First-principles data

crystal; symmetry; system; theory; calculated smallest direct gap [eV]; lab value
InGa3P3As; P3m1, no. 156; -; HSE06; 1.458; -
ordered Hg0.5Cd0.5Se; Cm, no. 8; -; HSE06; 0.611; -
CdZn4S3Te2; R3m, no. 160; at 2 GPa; GW (G0W0@r2SCAN); 1.530; -
ordered In0.5Al0.5Sb; P-4m2, no. 115; -; HISS+SOC; 1.349; -
AuBr3; P-1, no. 2; at 4.5 GPa; rVV10; 0.497; -
ZnTa2O6; Imm2, no. 44; -; PBEsol; 3.010; ZnTa2O6 (Pbcn): band gap 4.36 eV
FrBrCl; C2/m, no. 12; -; DD-r2SCANH; 4.632; -
Ba4PI4Br; C2/m, no. 12; +1.6% biaxial strain in the (100) plane; vdW-DF2; 1.657; -
ZnAlPS; R3m; +2% biaxial strain in the (10-10) plane, other dimensions held; HSE06; 2.892; -
AlCl3; R-3, no. 148; at 3 GPa; rVV10; 5.220; -
Li5Br4F; R-3m, no. 166; -; HSE06; 5.675; -
Ga2BAs3; I-4m2, no. 119; +3% biaxial strain in the (001) plane, other dimensions held; GLLB-SC; 0.668; -